Formula, Case, Functional, Remark, Result
a-Al2O3 (7.2 OH/nm²), "reaction [C6H13S]* + MoO2Cl2 → Cl* + [C6H13S]MoO2Cl at a full inhibitor layer of hexanethiol (bound by HexSH + OH* → C6H13S* + H2O; 4.5 per nm²), less one molecule per cell,, 1.11 nm² cell, gas at 10 Pa", transition-state theory on rev-vdW-DF2//r2SCAN+rVV10, "not checked against measurements; from a constrained structure, not a true saddle; one patch of a glass that a learned potential made; the products lie above the transition state; the separated products may be too high; the slab has a lower form; the top may be a constrained point on the way into the layer; with estimated vibrations", "log10 of the net rate per site in s⁻¹, ignoring competing reactions (250 °C) -3.6; log10 of the net rate per site in s⁻¹, ignoring competing reactions (400 °C) -2.9; log10 of the net rate per site in s⁻¹, ignoring competing reactions (550 °C) -2.4"
a-SiO2 (4.1 OH/nm²), "reaction O-H* + Ru(acac)2(CO)2 → O-Ru(acac)(CO)2* + Hacac (Ru(acac)2(CO)2 = bis(acetylacetonato)dicarbonylruthenium) at a full inhibitor layer of (dimethylamino)trimethylsilane (bound by SiMe3(NMe2) + H* → SiC3H9* + C2H7N; 2.8 per nm²), 1.45 nm² cell, gas at 10 Pa", transition-state theory on optB88-vdW//r2SCAN+rVV10, "not checked against measurements; from a constrained structure, not a true saddle; one patch of a glass that a learned potential made; the final products' energy is unknown; the slab has a lower form; with estimated vibrations", "log10 of the net rate per site in s⁻¹, ignoring competing reactions (150 °C) -39.3; log10 of the net rate per site in s⁻¹, ignoring competing reactions (250 °C) -32.6; log10 of the net rate per site in s⁻¹, ignoring competing reactions (350 °C) -28.0"
"NH2/NH-terminated amorphous Si3N4 (4.3 NH2/nm², 4.3 NH/nm²)", "reaction N-H* + HfCl4 → N-HfCl3* + HCl at a full inhibitor layer of dichlorodimethylsilane (bound by SiMe2Cl2 + H* → SiC2H6Cl* + HCl; 2.6 per nm²), 1.16 nm² cell, gas at 10 Pa", transition-state theory on rev-vdW-DF2//r2SCAN+rVV10, not checked against measurements; its edge-sharing tetrahedra may be unusually reactive; one patch of a glass that a learned potential made; the slab has a lower form; with estimated vibrations, "log10 of the net rate per site in s⁻¹, ignoring competing reactions (150 °C) -13.1; log10 of the net rate per site in s⁻¹, ignoring competing reactions (250 °C) -11.1; log10 of the net rate per site in s⁻¹, ignoring competing reactions (350 °C) -9.7"
bare W(110) surface, "reaction [C4H10O3P]H* + Hf(NEtMe)4 → [C4H10O3P]Hf(NEtMe)3* + HNEtMe (Hf(NEtMe)4 = tetrakis(ethylmethylamido)hafnium) at a full inhibitor layer of butylphosphonic acid (bound by BuPO3H2 → PC4H10O3* + ½ H2; 5.4 per nm²), 1.48 nm² cell, gas at 10 Pa", transition-state theory on rev-vdW-DF2//r2SCAN+rVV10, "not checked against measurements; from a constrained structure, not a true saddle; the final products' energy is unknown; with estimated vibrations", "log10 of the net rate per site in s⁻¹, ignoring competing reactions (150 °C) -72.7; log10 of the net rate per site in s⁻¹, ignoring competing reactions (250 °C) -60.2; log10 of the net rate per site in s⁻¹, ignoring competing reactions (350 °C) -51.7"
bare Ru(0001) surface, "reaction RuCp2 → C10H9Ru* + H* (by C-H scission; RuCp2 = bis(cyclopentadienyl)ruthenium) at a full inhibitor layer of 3-hexyne (bound by hexyne → C6H9* + ½ H2; 3.2 per nm²), less one molecule per cell,, 1.57 nm² cell, gas at 10 Pa", transition-state theory on rev-vdW-DF2//r2SCAN+rVV10, not checked against measurements; an unconfirmed saddle; assumes that the H is carried off; with estimated vibrations, "log10 of the net rate per site in s⁻¹, ignoring competing reactions (150 °C) -9.3; log10 of the net rate per site in s⁻¹, ignoring competing reactions (250 °C) -7.6; log10 of the net rate per site in s⁻¹, ignoring competing reactions (350 °C) -6.4"
a-HfO2 (6.7 OH/nm²), "reaction O-H* + Hf(OtBu)4 → O-Hf(OtBu)3* + tBuOH (Hf(OtBu)4 = tetrakis(tert-butoxo)hafnium) at a full inhibitor layer of trimethoxy(propyl)silane (bound by Si(nPr)(OMe)3 + H* → SiC5H13O2* + CH4O; 2.5 per nm²), less one molecule per cell,, 1.19 nm² cell, gas at 10 Pa", transition-state theory on ωB97M-V//r2SCAN+rVV10, "not checked against measurements; crowded by its periodic images; from a constrained structure, not a true saddle; one patch of a glass that a learned potential made; the top may be a constrained point on the way into the layer; with estimated vibrations", "log10 of the net rate per site in s⁻¹, ignoring competing reactions (150 °C) -5.0; log10 of the net rate per site in s⁻¹, ignoring competing reactions (250 °C) -5.7; log10 of the net rate per site in s⁻¹, ignoring competing reactions (350 °C) -6.1"